| formula | space group | case | method | remark | result |
|---|---|---|---|---|---|
| rhombohedral LiZnIn₂ | No. 166 | - | PBEsol | without LO-TO splitting | highest Γ-point phonon frequency 331 cm^-1 |
| delafossite CuAlO₂ | No. 166 | +2% strain along [0001], no Poisson relaxation | r2SCAN | - | calculated E_g 2.02 eV |
| TiPd2 | I4/mmm | -1.5% uniaxial strain along [100] | MACE-MPA-0 (machine-learned potential) | - | E(ε) − E(0) -0.093 meV per atom; stress along the uniaxial loading direction (positive for tension) 0.126 GPa |
| M-Nb₂O₅ | - | -2% uniaxial strain parallel to [110] | CHGNet 0.3.0 (machine-learned potential) | - | E(ε) − E(0) 4.044 meV per atom; stress along the uniaxial loading direction (positive for tension) -4.409 GPa |
| C7H6FN3O4S2 | P1 | - | rVV10 | - | modulus of rigidity (Hill average) 6.46 GPa; Hill-averaged Young's modulus 16.99 GPa; Poisson's ratio (Hill) 0.314 |
| Cu6AlGe | P4/mmm | on the lattice of Cu6InGe | HISS | - | calculated E_g 0.00 eV |
| trigonal K₂AlF₆ | No. 164 | - | LAK | - | calculated E_g 0.00 eV |
| trigonal Yb₂O₂Te | No. 164 | under 3 GPa | r²SCAN-L | 4f levels left out | calculated E_g 0.69 eV |
| monoclinic TiGeO₄ | No. 8 | - | LAK | - | orientationally averaged effective hole mass (harmonic average) 4.656 mₑ |
| rhombohedral TlSbF₆ | No. 148 | - | r2SCAN | - | lowest Γ-point phonon frequency excluding acoustic modes (imaginary reported as negative) 47.65 cm^-1 |
| tetragonal Zr₅TaGe₄ | No. 83 | +1% isotropic strain within the (001) plane | GAM | - | E(ε) − E(0) 2.799 meV per atom; average in-plane stress (σ_xx + σ_yy)/2 (tensile > 0) 2.500 GPa |
| orthorhombic Co₇Ni₅ | No. 25 | - | PBEsol | - | mean atomic volume 10.4 Å³/atom |
| monoclinic In₂Si₂O₇ | No. 12 | under 3 GPa | PBEsol | - | electron effective mass 0.36 mₑ |
| Bi2Ge2Se7 | C2/m | - | mTASK | - | threshold energy for strong absorption (10 per micrometer) 1.218 eV; spectral reflectance at 589 nm 32.94 %; optical constant n at 589 nm 3.325; extinction coefficient k at 589 nm 1.062; optical constant n at 193 nm 1.305; extinction coefficient k at 193 nm 1.520 |
| orthorhombic Au₄Pt₃ | No. 44 | - | PBEsol | - | mean atomic volume 16.1 Å³/atom |
| rhombohedral Rb₂SnSe₂O₈ | No. 166 | - | HSE06 | - | E_f -1.18 eV/atom |
| monoclinic Al₂Te₂S₃ | No. 12 | - | optB86b-vdW | - | calculated direct band gap 0.956 eV |
| rhombohedral GdYP₂ | No. 166 | - | PET-OMat-S (machine-learned potential) | - | mean atomic volume 23.2 Å³/atom |
| rhombohedral CuGeF₆ | No. 148 | - | PBEsol | - | mean atomic volume 11.9 Å³/atom |
| CoCu2 | P-3m1 | - | PET-OMat-S (machine-learned potential) | - | modulus of rigidity (Hill average) 62.18 GPa; Hill-averaged Young's modulus 164.8 GPa; elastic stiffness constant C11 273.6 GPa; elastic stiffness constant C12 123.1 GPa; elastic stiffness constant C13 86.14 GPa; elastic stiffness constant C33 274.2 GPa |
| orthorhombic Ta₇W | No. 65 | +2% strain along [100], no Poisson relaxation | OFR2 | - | calculated E_g 0.00 eV |
| Co10NiPtAl4 | Imm2 | - | PBEsol | - | magnetic moment 0.80 μ_B/atom |
| monoclinic MgCuAgZn₆ | No. 8 | -0.75% isotropic strain within the (010) plane | PBEsol | - | average DOS within approximately ±0.2 eV of the Fermi level 0.250 states/eV per atom; E(ε) − E(0) 0.645 meV per atom; average in-plane stress (σ_xx + σ_yy)/2 (tensile > 0) -0.991 GPa |
| trigonal Li₃LaAs₂ | No. 164 | - | HSE12 | - | electron effective mass 0.29 mₑ |
| monoclinic ZrV₂Te₄ | No. 8 | - | MACE-MPA-0 (machine-learned potential) | - | mean atomic volume 25.4 Å³/atom |
| Ag8Cu | C2/m | +3% biaxial strain in the (100) plane | PBEsol | - | mean atomic volume 16.6 Å³/atom |
| MgZnIn2 | R-3m | on the lattice of AgZnIn2 | r2SCAN | - | average nearest-neighbor distance ⟨d_NN⟩ 2.860 Å; average nearest-neighbor distance at the 12-coordinate Mg site 3.149 Å |
| Ti4CoO8 | C2/m | - | PBEsol | without LO-TO splitting | highest Γ-point phonon frequency 586 cm^-1 |
| Co2P | I4/mmm | - | SevenNet-l3i5 (machine-learned potential) | - | bulk elastic modulus 195 GPa |
| monoclinic VMoGe₃As | No. 8 | - | MACE-MPA-0 (machine-learned potential) | - | E_f -0.11 eV/atom |
| tetragonal AlSiTaO₆ | No. 102 | - | MACE-MPA-0 (machine-learned potential) | - | E_f -2.96 eV/atom |
| monoclinic Sb₂RuFeO₆ | No. 8 | -1.5% uniaxial strain parallel to [100] | r2SCAN | - | lattice constant a 5.718 Å; lattice constant b 5.709 Å; c-axis lattice parameter 8.140 Å; crystal density 6.208 g/cc; average nearest-neighbor distance ⟨d_NN⟩ 1.985 Å; shortest Ru–X distance (X in the first shell) 2.016 Å |